Computed values

| compound | symmetry | functional | bulk modulus B [GPa] |
|---|---|---|---|
| Sc1 Te1 Zr1 | P4/nmm, no. 129 | DFT (r2SCAN) | 90 |
| Mo3 Ta1 W8 | C2/m, no. 12 | DFT (r2SCAN) | 298 |
| Pd2 Sn1 Y2 | Cmmm, no. 65 | DFT (r2SCAN) | 90 |
| Ge3 Pt1 Y3 | C2/m, no. 12 | DFT (r2SCAN) | 97 |
| Ag1 Ca3 Si3 | C2/m, no. 12 | DFT (r2SCAN) | 58 |
| NbNi2B4 | Immm | DFT (r2SCAN) | 277 |
| Mg2Ir2Si3 | C2/m | DFT (r2SCAN) | 144 |
| Ca3 Mg4 Y1 | P4/mmm, no. 123 | DFT (r2SCAN) | 30 |
| Ag1 S2 Y1 | Pnma, no. 62 | DFT (r2SCAN) | 61 |
| Ag2 Ba1 O4 | I41/a, no. 88 | DFT (r2SCAN) | 97 |
| Ni1 P2 Ti1 | Pnma, no. 62 | DFT (r2SCAN) | 154 |
| B2 Mg3 Mn3 O10 | P1, no. 1 | r2SCAN+U | 160 |
| As2 Mn1 O8 Zr1 | I-4m2, no. 119 | r2SCAN+U | 160 |
| Au1 Cu4 Pt3 | I4/mmm, no. 139 | DFT (r2SCAN) | 200 |
| In1 Na4 O6 Sb1 | C2, no. 5 | DFT (r2SCAN) | 90 |
| Mg1 Sc3 Zn2 | P4/mmm, no. 123 | DFT (r2SCAN) | 67 |